Simulation summary

With DFT-r2SCAN, we obtain for In₄SnS₈ (stannum indium sulfide) (No. 160) a dimensionless Fröhlich coupling strength for electrons of 0.581, an electron-polaron binding energy E_b of 21 meV, a conduction-band polaron mass of 0.17 mₑ and a mean energy of the longitudinal polar phonons of 36 meV. With r²SCAN+U, we obtain for Mn3 O12 P3 Sr1 (No. 74) (remark: without LO-TO splitting) a highest-frequency Γ mode without LO–TO splitting of 1117 1/cm. With r²SCAN+rVV10, we obtain for ordered Ga₀.₈₇₅Al₀.₁₂₅Sb (No. 216) a F_vib including zero-point energy at 50 K of 28 meV atom⁻¹, a F_vib including zero-point energy at 100 K of 23 meV atom⁻¹, a F_vib including zero-point energy at 200 K of 0.0 meV atom⁻¹, a F_vib including zero-point energy at 298 K of -33 meV atom⁻¹, a F_vib including zero-point energy at 600 K of -178 meV atom⁻¹ and a F_vib including zero-point energy at 1000 K of -431 meV atom⁻¹. Calculations on Sn4TeS3 (Pm) with r²SCAN+rVV10 yield a mean on-site force constant Φ_ii of Sn of 77 N/m, a mean on-site force constant Φ_ii of Te of 87 N/m and a mean on-site force constant Φ_ii of S of 81 N/m. Calculations on F1 S1 Sr1 (No. 64) with DFT-r2SCAN yield a F_vib including zero-point energy at 50 K of 36 meV atom⁻¹, a F_vib including zero-point energy at 100 K of 33 meV atom⁻¹, a F_vib including zero-point energy at 200 K of 17 meV atom⁻¹, a F_vib including zero-point energy at 298 K of -10 meV atom⁻¹, a F_vib including zero-point energy at 600 K of -133 meV atom⁻¹ and a F_vib including zero-point energy at 1000 K of -356 meV atom⁻¹. Calculations on Ba2 Ge1 Te5 (No. 8) (calculated at 300 K) with r²SCAN+rVV10 yield a frequency at 50% cumulative lattice thermal conductivity for 100 nm grains of 24 1/cm and a frequency at 90% cumulative lattice thermal conductivity for 100 nm grains of 68 1/cm. With DFT-r2SCAN, we obtain for La1 O7 Ta1 Y2 (No. 63) a pressure derivative of the highest mode frequency of 4.5 cm-1/GPa, a mode Grüneisen parameter of the highest-frequency phonon of 0.87, a min. Grüneisen γ (modes ≥ 50 cm-1) of -0.3 and a bulk modulus of elasticity of 166 GPa. With DFT-r2SCAN, we obtain for B5 F3 O7 Sn1 (No. 36) a wavenumber of the most intense infrared band of 1003 1/cm, an integrated intensity of the strongest infrared absorption band of 2857 km/mol, a combined IR intensity of all vibrational modes of 14705 km/mol and a highest polar longitudinal optical phonon frequency of 1484 1/cm.